Calculated properties

With DFT (r2SCAN), we obtain for La2In2TeSe3 (Pm) a mean distance from the In site to its first shell of neighbours of 2.809 Å.